DFT results

[r2SCAN+rVV10] α-cristobalite SiO2(101) with a surface Si-CH3 density of 4.9 nm⁻², etch step (*O)3Si(CH3) + HF(g) + HF(g) → (*O)2SiF(CH3) + *OH + HF(g) (HF breaking the Si-O back bond, with a second HF as the proton's relay), A_cell = 1.63 nm² (remark: the saddle covers only a later part of the step; so low a frequency is only rough): lower bound for the imaginary wavenumber at the transition state = 100 cm⁻¹